formula; space group; system; theory; remark; magnetic moment per atom [Bohr magnetons per atom]
L12 Fe3Ga; -; ferromagnetic configuration; PW91; -; 1.71
ZrCo2; Fd-3m; on the lattice of ZrW2; GGA-PBEsol; doubtful; 0.66
hexagonal FeTe; -; -; SCAN; -; 1.01
CrTiHfN3; P3m1; -1.2% uniaxial strain along [0001]; GGA-PBEsol; -; 0.00